Compound	Space group	Case	Theory	Remark	Result
Ni4Pd	C2/m	-	DFT (PBEsol)	-	density of electronic states g(E) within roughly 0.4 eV on either side of the Fermi level 1.575 states/eV per atom; spin polarization near the Fermi level -65.53 %; maximum local spin moment 0.713 Bohr magnetons
Nb4TaN5	P-6m2	neutral Nb-on-Ta antisite defect, 40-atom host supercell	DFT (PBE)	-	density of electronic states g(E) within roughly 0.4 eV on either side of the Fermi level 0.115 states/eV per atom
Si5C	I-4m2	-	GFN1-xTB (tight binding)	-	density of electronic states g(E) within roughly 0.4 eV on either side of the Fermi level 0.123 states/eV per atom
Li2Ca	Fd-3m	neutral Li vacancy, 24-atom cell	DFT (PBEsol)	-	density of electronic states g(E) within roughly 0.4 eV on either side of the Fermi level 0.768 states/eV per atom
Hf5ZrC2N4	Cmmm	-	DFT (PBE)	doubtful	density of electronic states g(E) within roughly 0.4 eV on either side of the Fermi level 0.229 states/eV per atom
TaWS4	P-6m2	-	DFT (LDA)	-	density of electronic states g(E) within roughly 0.4 eV on either side of the Fermi level 0.350 states/eV per atom
Ag6AuPd	P4/mmm	neutral Au-on-Pd antisite defect, 32-atom host supercell	DFT (PBEsol)	-	density of electronic states g(E) within roughly 0.4 eV on either side of the Fermi level 0.248 states/eV per atom
Ga3AlAs2Sb2	P3m1	neutral Ga vacancy (next to 1 As and 3 Sb), 32-atom cell	DFT (PBEsol)	doubtful	density of electronic states g(E) within roughly 0.4 eV on either side of the Fermi level 0.196 states/eV per atom
Hf5Se6Te4	P3m1	In at the Hf position (site 5 of 5), x_In = 20%	DFT (PBE)	-	density of electronic states g(E) within roughly 0.4 eV on either side of the Fermi level 0.256 states/eV per atom
Fe2BiScO6	R3	Zr at the Sc position, 1 of 4 replaced	DFT (PBE)	not the ground state	density of electronic states g(E) within roughly 0.4 eV on either side of the Fermi level 0.294 states/eV per atom; spin polarization near the Fermi level -46.69 %; net spin magnetisation per cell 39 Bohr magnetons; maximum local spin moment 3.656 Bohr magnetons
Cu4SrAs2	R-3m	S at the As position, x_S = 25%	DFT (r2SCAN)	-	density of electronic states g(E) within roughly 0.4 eV on either side of the Fermi level 0.206 states/eV per atom
Pd5Sr	P6/mmm	-	DFT (PBE)	-	density of electronic states g(E) within roughly 0.4 eV on either side of the Fermi level 0.885 states/eV per atom
Ge2SbGaTe5	P3m1	-	DFT (LDA)	-	density of electronic states g(E) within roughly 0.4 eV on either side of the Fermi level 0.372 states/eV per atom
Ta3W5	Pmmm	-	DFT (PBEsol)	-	density of electronic states g(E) within roughly 0.4 eV on either side of the Fermi level 0.548 states/eV per atom
FeNi	R-3m	neutral vacant Ni site, 32-atom host supercell	DFT (LDA)	-	density of electronic states g(E) within roughly 0.4 eV on either side of the Fermi level 1.310 states/eV per atom; spin polarization near the Fermi level -24.39 %; net spin magnetisation per cell 46.38 Bohr magnetons; maximum local spin moment 2.292 Bohr magnetons
Ni3CoSi4	Pm	neutral Co-on-Si antisite defect (site 1 of 4), 32-atom host supercell	DFT (r2SCAN)	-	density of electronic states g(E) within roughly 0.4 eV on either side of the Fermi level 0.321 states/eV per atom; spin polarization near the Fermi level -11.07 %; net spin magnetisation per cell 2.434 Bohr magnetons; maximum local spin moment 1.886 Bohr magnetons